{"compound": "TiVGe2Si2(100)", "space_group": "#5", "system": "4.2 Å thick", "method": "r2SCAN", "work function [eV]": 4.4}
{"compound": "Bi2Sb2Se3Te3", "space_group": "Cm", "method": "PBE", "lattice constant a [Å]": 21.33, "lattice constant b [Å]": 4.254, "lattice constant c [Å]": 7.352, "density [g/cm³]": 6.410, "mean distance to the nearest neighbour [Å]": 2.908, "β of the conventional cell [°]": 95.68}
{"compound": "hexagonal ZnSe(10-10)", "system": "10.5 Å thick", "method": "LDA", "ionization potential [eV]": 5.9, "lab value": "ZnSe (F-43m): ionisation energy 6.82 eV (vacuum-cleaved surface)"}
{"compound": "MnNiZn2Te4", "space_group": "Pmm2", "system": "P substituting for Te (next to 2 Mn and 2 Zn), under +2% of biaxial strain in the (001) plane ({001} on the underlying tetragonal axes), 12.5% P", "method": "PBE", "remark": "doubtful: the moment doesn't fit the electron count, so bands are partly filled on this k-mesh", "net spin moment of the cell [μB]": 6.516, "largest spin moment on one atom [μB]": 3.922}